formula; system; functional; remark; result
amorphous InGaZnO4 (cooled at 270 K/ps); "O atom (bonded to 2 In, 1 Ga and 1 Zn; 3.18 Å from the defect) at an O vacancy holding one H (charge -1; as H on metal; the missing O was bonded to 2 In, 1 Ga and 1 Zn; nearest metals Ga at 1.8 Å, Zn at 1.9 Å, In at 2.3 Å, In at 3.5 Å and In at 3.6 Å)"; r2SCAN meta-GGA; "such values missed their lab check; a learned potential made the glass; metals trap two of the electrons, and in HSE06 such forms are almost never as stable as charge +1; includes a lasting rearrangement of the glass"; "¹⁷O C_Q 0.87 MHz; ηQ 0.71"
amorphous SiO2 with 4.1 OH per nm²; trimethoxy(propyl)silane adsorbed, 1.45 nm² cell; transition-state theory on rev-vdW-DF2//r2SCAN+rVV10; "not checked against measurements; one patch of a glass that a learned potential made; the slab has a lower form"; "activation energy of non-dissociative desorption at 250 °C (Arrhenius) 1.25 eV; lg(k_des/s⁻¹), molecular desorption, T = 150 °C 5.6; lg(k_des/s⁻¹), molecular desorption, T = 250 °C 8.5; lg(k_des/s⁻¹), molecular desorption, T = 350 °C 10.4; lg(k_des/s⁻¹), molecular desorption, T = 450 °C 11.8"